InGaZnO4 in the amorphous phase, Zn atom (bonded to 4 O; 3.43 Å from the defect) at interstitial H (charge -1; as a hydroxyl; nearest metals Ga at 2.3 Å, Ga at 2.5 Å, Zn at 2.8 Å, In at 2.9 Å and In at 3.0 Å); r2SCAN (remark: such values missed their lab check; a learned potential made the glass; it may ionize in a larger cell; metals trap two of the electrons, and in HSE06 such forms are almost never as stable as charge +1; includes a lasting rearrangement of the glass); C_Q(⁶⁷Zn) 23.6 MHz; EFG asymmetry parameter η 0.49